{"formula": "m-ZrO2", "case": "defect pair of Ti replacing Zr and a native O interstitial (Ti_Zr–O_i), charge -1, spin 1/2, about C1 symmetry, nucleus: Zr with 8 O at 2.07 to 2.35 Å, 2.13 Å from the atom with the most spin", "xc": "HSE06", "remark": "this charge is never the stable one", "⁹¹Zr nuclear quadrupole coupling constant (NQCC) [MHz]": 25.5, "quadrupole asymmetry parameter": 0.05, "∫(ρ↑ − ρ↓) dV over the atom's Voronoi cell [electrons]": -0.018, "s-orbital spin population in the atom's PAW sphere [electrons]": -0.004, "p-projected spin magnetization within the atom's PAW sphere [electrons]": -0.001, "d-orbital spin population in the atom's PAW sphere [electrons]": -0.014}
{"formula": "HfZrO4", "sg": "Pc", "case": "defect pair of Sc replacing Hf and W replacing Hf (Sc_Hf–W_Hf), polar orthorhombic phase, Hf and Zr in alternate (001) planes, charge 0, spin 1/2, about C1 symmetry, nucleus: Zr with 7 O at 2.03 to 2.25 Å, 3.47 Å from the atom with the most spin", "xc": "PBEsol on HSE06 geometries", "remark": "not checked against measurements", "⁹¹Zr nuclear quadrupole coupling constant (NQCC) [MHz]": 21.8}
{"formula": "monoclinic HfO2", "sg": "P21/c", "case": "In on Hf's site next to Zr on Hf's site, charge +1, spin 1, about C1 symmetry, nucleus: Zr with 7 O at 2.04 to 2.22 Å, part of the defect, 2.15 Å from the atom with the most spin", "xc": "r²SCAN on HSE06 geometries", "remark": "the sign means little, as η is near 1", "⁹¹Zr nuclear quadrupole coupling constant (NQCC) [MHz]": -6.95}
{"formula": "zircon (ZrSiO4)", "case": "defect pair of La replacing Zr and a vacant O site (La_Zr–Va_O), charge +2, spin 1/2, about C1 symmetry, nucleus: Zr with 8 O at 2.05 to 2.31 Å, 2.12 Å from the atom with the most spin", "xc": "PBEsol on HSE06 geometries", "remark": "the defect's images may have set the spin's place", "⁹¹Zr nuclear quadrupole coupling constant (NQCC) [MHz]": -23.6, "∫(ρ↑ − ρ↓) dV over the atom's Voronoi cell [electrons]": -0.009}